compound & symmetry & system & theory & remark & defect formation energy [eV] \\
\hline
CrB$_2$ (chromium diboride) & No. 194 & neutral chromium-on-boron antisite (CrB) (site 2 of 3), chromium-rich, 48 atoms/cell & MS1 & doubtful: it includes the strain energy of another functional's geometry & 5.35 \\
ordered HfS$_{0.25}$Se$_{1.5}$Te$_{0.25}$ & No. 156 & neutral hafnium-site vacancy (VHf) (site 2 of 4), relative to the pure elements, supercell of 36 atoms & r2SCAN+D3(BJ) & - & 8.39 \\
Nb$_2$RuPd$_5$ & No. 55 & neutral palladium-site vacancy (VPd) (site 2 of 3), relative to the pure elements, supercell of 32 atoms & MACE-MPA-0 (machine-learned potential) & - & 2.06 \\
TaNb$_5$As$_3$P$_3$ & No. 44 & neutral tantalum-site vacancy (VTa), relative to the pure elements, supercell of 48 atoms & DFT (r2SCAN) & - & 3.75 \\